{"compound": "near-interface Si dangling bond with three Si back-bonds at HfSiO4/Si(001)", "system": "0.6 Å into the Si from interface 1, the upper (001) face of Si against HfSiO4, total charge +1, reaction: Si-H → bare Si + H in a nearby bond", "method": "r2SCAN", "remark": "one path at one site in one model; the same calculation in HSE06 missed its lab check", "energy of the transition state relative to the neutral passivated site alone and a hole at the valence-band edge of Si [eV]": 2.30, "final-state total energy relative to the neutral passivated site plus a hole at the Si valence-band top [eV]": 1.42}